Calculated properties

Ga₁₆Be₁₆Ir₂₈Os₄C [I4mm], no spin by DFT-r2SCAN -> volume 12.4 Å³/atom
nickel iridium germanide (NiIrGe₂) [Pmn2₁] by DFT-r2SCAN -> density 11.27 g/cm³, energy above competing phases -21 meV/atom, cohesive energy 5.21 eV/atom, states at Fermi level 0.16 per eV per atom
hafnium ruthenium telluride (Hf₈RuTe₆) [Pmmn] by DFT-r2SCAN -> shear modulus 39 GPa, Young's modulus 97 GPa
In₂Ag₂Se₃S [C2] by r2SCAN+rVV10 -> net moment 0.00 μB/atom